* Ti₂PdNi₃Al₂ [P3m1], uniaxial [11̄00] strain of +2%: PBEsol+DMFT maximum long-time d-shell magnetic moment in the paramagnetic phase 0.155 μ_B, instantaneous d-shell moment (maximum over sites) 1.624 μ_B, m*/m_band 1.192
* C₄H₁₂F₄O₂S₂Pb₂ [P1̄], at 4.5 gigapascals: r2SCAN+rVV10 volume per atom 9.5 Å³/atom
* CsMg₄PAs₂ [P4/mmm]: AM05 (remark: without LO-TO splitting) highest Γ-point phonon frequency 317 1/cm
* Zr₄Ir₂Co [R3̄m]: GGA-PBEsol net spin moment 0.13 μB per atom
* CaHfN₂ [I4₁/amd]: r²SCAN ΔHf -1.76 eV atom⁻¹
* MgHf₄N₅ [Immm]: PET-MAD-S 1.6 (machine-learned potential) (remark: without LO-TO splitting) highest Γ-point phonon frequency 542 1/cm
* CsUAuTe3 [Cmcm], +2.4% biaxial strain in the (010) plane: HSEsol largest on-site spin moment 2.063 μ_B
* Nb2Co4Pt3 [P-3m1]: SevenNet-l3i5 (machine-learned potential) volume per atom 13.9 Å³/atom